DFT results

substitutional Li on the Ru site in amorphous Ru46W28N26, mean over sites / r²SCAN (remark: a learned potential made the glass) / Li Bader charge: 0.84 e / Bader atomic volume of Li: 2.8 Å3 / on-site magnetic moment of Li: 0 μB / first-neighbour distance of the Li atom: 1.94 Å